DFT results

Formula & Space group & System & Theory & Maximum atom-resolved spin moment [Bohr magnetons] \\
\hline
Sr2CoCuP2(11-20) & P-6m2 & 5.9 Å thick layer & DFT-r2SCAN & 1.820 \\